Computed values

Calculations on an Ir-on-Zr substitution in monoclinic zirconium dioxide (total spin moment of 4 μB in the +3 charge state and 3 μB in the +2 charge state) with HSE06 hybrid DFT (remark: the spin is unsure; the host also self-traps holes; such energies were too low in their lab check) yield a vertical excitation energy from the VBM to the defect level, initial charge state +3 of 1.48 eV.